Computed values

crystal  space group  functional  formation energy per atom [eV per atom]
RbMgRu2O8  No. 147  r2SCAN meta-GGA  -1.36